{"formula": "single oxygen vacancy near the interface between (100)-oriented orthorhombic Hf0.5Zr0.5O2 and the amorphous Al2O3 beneath it", "case": "a-Al2O3 side, 1.3 Å from interface 1, site with 3 Al nearest neighbors", "xc": "TASK", "remark": "one site in one model; a metastable level in HSE06; the same calculation in HSE06 missed its lab check", "ε(+1/0) above the valence band of orthorhombic-phase Hf0.5Zr0.5O2 [eV]": 3.05}